| crystal | symmetry | theory | remark | result |
|---|---|---|---|---|
| PbScPCl2 | P-6m2 | LDA | - | me* 0.41 m0 |
| lithium zinc nitride (LiZnN) | P42/mmc | AM05 | doubtful: it includes the strain energy of another functional's geometry | ΔE vs. F-43m order 101.1 meV/atom |